Computed values

Formula & Functional & Remark & Result \\
\hline
In$_{0.1875}$Al$_{0.4375}$Ga$_{0.375}$N/GaN interface on a (10$\bar{1}$0) GaN substrate & HSE06 + SOC & this method failed a lab check: barrier for holes & valence band offset (In$_{0.1875}$Al$_{0.4375}$Ga$_{0.375}$N relative to GaN) -0.102 eV \\
Al$_{0.125}$Ga$_{0.875}$N/In$_{0.125}$Al$_{0.875}$N interface on a (0001) GaN substrate & HSE06 + SOC & this method failed a lab check: barrier for holes & valence band offset (Al$_{0.125}$Ga$_{0.875}$N relative to In$_{0.125}$Al$_{0.875}$N) 0.376 eV \\
SrTiO$_{3}$/K$_{0.5}$Ag$_{0.5}$Ta$_{0.5}$Nb$_{0.5}$O$_{3}$ interface on a (001) SrTiO$_{3}$ substrate & a dielectric-dependent hybrid + SOC & - & valence band offset (SrTiO$_{3}$ relative to K$_{0.5}$Ag$_{0.5}$Ta$_{0.5}$Nb$_{0.5}$O$_{3}$) -0.129 eV; computed bandgap of SrTiO$_{3}$ 3.447 eV; computed bandgap of K$_{0.5}$Ag$_{0.5}$Ta$_{0.5}$Nb$_{0.5}$O$_{3}$ 2.999 eV \\
LaInO$_{3}$/LaYO$_{3}$ interface on a (001) LaInO$_{3}$ substrate & a dielectric-dependent hybrid + SOC & - & valence band offset (LaInO$_{3}$ relative to LaYO$_{3}$) 0.226 eV; computed bandgap of LaInO$_{3}$ 4.780 eV; computed bandgap of LaYO$_{3}$ 6.848 eV \\
Hg0.4375Cd0.5625S0.6875Se0.3125/InAs on InAs(110) & HSE06 + SOC & - & valence band offset (Hg$_{0.4375}$Cd$_{0.5625}$S$_{0.6875}$Se$_{0.3125}$ relative to InAs) -0.656 eV; computed bandgap of Hg$_{0.4375}$Cd$_{0.5625}$S$_{0.6875}$Se$_{0.3125}$ 0.898 eV; computed bandgap of InAs 0.300 eV \\
In$_{0.0625}$Ga$_{0.9375}$N/Al$_{0.1875}$Ga$_{0.8125}$N interface on a (0001) GaN substrate & HSE06 + SOC & this method failed a lab check: barrier for holes & valence band offset (In$_{0.0625}$Ga$_{0.9375}$N relative to Al$_{0.1875}$Ga$_{0.8125}$N) 0.225 eV \\
β-Al$_{1.5}$In$_{0.5}$O$_{3}$/β-Al$_{0.25}$Ga$_{1.75}$O$_{3}$ interface on a (001) β-Ga$_{2}$O$_{3}$ substrate & a dielectric-dependent hybrid + SOC & this method failed a lab check: barrier for holes & valence band offset (β-Al$_{1.5}$In$_{0.5}$O$_{3}$ relative to β-Al$_{0.25}$Ga$_{1.75}$O$_{3}$) -0.291 eV \\
BiSc$_{0.5}$In$_{0.5}$O$_{3}$/Ca$_{0.5}$Pb$_{0.5}$Hf$_{0.75}$Ti$_{0.25}$O$_{3}$ interface on a (001) BiSc$_{0.5}$In$_{0.5}$O$_{3}$ substrate & a dielectric-dependent hybrid + SOC & - & valence band offset (BiSc$_{0.5}$In$_{0.5}$O$_{3}$ relative to Ca$_{0.5}$Pb$_{0.5}$Hf$_{0.75}$Ti$_{0.25}$O$_{3}$) -0.262 eV; computed bandgap of BiSc$_{0.5}$In$_{0.5}$O$_{3}$ 3.549 eV; computed bandgap of Ca$_{0.5}$Pb$_{0.5}$Hf$_{0.75}$Ti$_{0.25}$O$_{3}$ 3.345 eV \\
LaScO$_{3}$/KNbO$_{3}$ interface on a (001) NdScO$_{3}$ substrate & a dielectric-dependent hybrid + SOC & - & valence band offset (LaScO$_{3}$ relative to KNbO$_{3}$) -0.172 eV; computed bandgap of LaScO$_{3}$ 6.184 eV; computed bandgap of KNbO$_{3}$ 2.856 eV \\
KTaO$_{3}$/Sr$_{0.5}$Ca$_{0.5}$SnO$_{3}$ interface on a (001) Sr$_{0.5}$Ca$_{0.5}$SnO$_{3}$ substrate & a dielectric-dependent hybrid + SOC & - & valence band offset (KTaO$_{3}$ relative to Sr$_{0.5}$Ca$_{0.5}$SnO$_{3}$) 0.514 eV; computed bandgap of KTaO$_{3}$ 3.747 eV; computed bandgap of Sr$_{0.5}$Ca$_{0.5}$SnO$_{3}$ 4.622 eV \\
BaSnO$_{3}$/SrZr$_{0.75}$Ti$_{0.25}$O$_{3}$ interface on a (001) SrZr$_{0.75}$Ti$_{0.25}$O$_{3}$ substrate & a dielectric-dependent hybrid + SOC & - & valence band offset (BaSnO$_{3}$ relative to SrZr$_{0.75}$Ti$_{0.25}$O$_{3}$) -0.288 eV; computed bandgap of BaSnO$_{3}$ 3.398 eV; computed bandgap of SrZr$_{0.75}$Ti$_{0.25}$O$_{3}$ 4.709 eV \\
Ba$_{0.5}$Pb$_{0.5}$Zr$_{0.25}$Ti$_{0.75}$O$_{3}$/LaScO$_{3}$ interface on a (001) LaScO$_{3}$ substrate & a dielectric-dependent hybrid + SOC & - & valence band offset (Ba$_{0.5}$Pb$_{0.5}$Zr$_{0.25}$Ti$_{0.75}$O$_{3}$ relative to LaScO$_{3}$) 0.703 eV; computed bandgap of Ba$_{0.5}$Pb$_{0.5}$Zr$_{0.25}$Ti$_{0.75}$O$_{3}$ 2.781 eV; computed bandgap of LaScO$_{3}$ 6.168 eV \\